First-principles data

compound & space group & theory & remark & energy of mixing ΔE$_{mix}$ (reference states: BeS and CuS, both in space group F$\bar{4}$3m) [meV atom⁻¹] \\
\hline
tetragonal BeCuS$_2$ & P$\bar{4}$m2 & HISS & doubtful: it includes the strain energy of another functional's geometry & 40.13 \\
cubic Be$_3$CuS$_4$ & P$\bar{4}$3m & LAK & doubtful: it includes the strain energy of another functional's geometry & 88.48 \\